Computed values

At the PET-OMat-S (machine-learned potential) level, ordered GaP0.5As0.25Sb0.25 in Amm2, #38 shows an enthalpy of formation of -0.3 eV atom⁻¹.
At the DFT (PBE) level, Li4CaZnSn2 in R-3m shows an enthalpy of formation of -0.4 eV atom⁻¹.
According to DFT (PBE), Co2Pd3Ni3Ge8 in Pm has an enthalpy of formation of -0.3 eV atom⁻¹.
According to rev-vdW-DF2, GeSc3SbSe7 in P3m1, #156 has an enthalpy of formation of -1.1 eV atom⁻¹.
According to DFT (r2SCAN), RuNbCN in P-6m2 (remark: doubtful: it includes the strain energy of another functional's geometry) has an enthalpy of formation of -0.1 eV atom⁻¹.
At the SevenNet-0+D3(BJ) (machine-learned potential) level, ordered LuGa0.5Al0.5O3 in R3, #146 shows an enthalpy of formation of -3.1 eV atom⁻¹.
According to PET-OMat-S (machine-learned potential), ordered PbS0.5Se0.25Te0.25 in Cmmm, #65 has an enthalpy of formation of -0.5 eV atom⁻¹.
At the DFT (PBEsol) level, PdCoHfSi2 in Cmme, #67 shows an enthalpy of formation of -0.8 eV atom⁻¹.
At the DFT (PBE) level, Zr2LaKO6 in Amm2, #38 shows an enthalpy of formation of -3.2 eV atom⁻¹.
At the MACE-MPA-0 (machine-learned potential) level, Ni4Bi3Sb in P-3m1 (P-3m1 order with 25% unlike pairs) shows an enthalpy of formation of -0.1 eV atom⁻¹.
At the DFT (PBE) level, PdPtGeSi in Pmc21, #26 shows an enthalpy of formation of -0.5 eV atom⁻¹.
At the DFT (PBEsol) level, TlSbTe2 in R-3m (remark: doubtful: it includes the strain energy of another functional's geometry) shows an enthalpy of formation of -0.2 eV atom⁻¹.
According to MACE-MPA-0 (machine-learned potential), ordered CdS0.25Se0.25Te0.5 in P3m1, #156 has an enthalpy of formation of -0.5 eV atom⁻¹.
According to DFT (PBEsol), ordered GaSb0.5As0.5 in P3m1, #156 has an enthalpy of formation of -0.2 eV atom⁻¹.
According to DFT (PBE), VTaSe5 in I4mm, #107 has an enthalpy of formation of -0.2 eV atom⁻¹.
At the DFT (PBEsol) level, ordered Cd0.5Hg0.5Se0.5Te0.5 in P3m1, #156 shows an enthalpy of formation of -0.3 eV atom⁻¹.
According to DFT (r2SCAN), CdLaScO4 in I4mm has an enthalpy of formation of -2.5 eV atom⁻¹.
According to DFT (PBEsol), HfSiO4 in Pmma, #51 has an enthalpy of formation of -3.0 eV atom⁻¹. In experiments on HfSiO4 (hafnon (zircon structure), I41/amd), the formation enthalpy is -2050.6 kJ/mol (298 K, drop solution calorimetry).
According to MACE-MPA-0 (machine-learned potential), ordered Mg0.625Zn0.375Se in R3m, #160 has an enthalpy of formation of -0.9 eV atom⁻¹.
At the DFT (PBEsol) level, Sn2Zn3Ag3 in Pm, #6 shows an enthalpy of formation of 0.0 eV atom⁻¹.
According to DFT-LDA, ordered SnSSe0.5Te0.5 in P3m1, #156 (remark: doubtful: it includes the strain energy of another functional's geometry) has an enthalpy of formation of -0.3 eV atom⁻¹.
At the PET-OMAD-S+D3(BJ) (machine-learned potential) level, In2AlN3 in Cmc21 shows an enthalpy of formation of -0.6 eV atom⁻¹.
At the r²SCAN+rVV10 level, Ag2Nb3S6Te in Amm2 shows an enthalpy of formation of -1.0 eV atom⁻¹.
At the DFT (PBE) level, Cu2Ni2Mn in I4/mmm, #139 (remark: doubtful: it includes the strain energy of another functional's geometry) shows an enthalpy of formation of 0.1 eV atom⁻¹.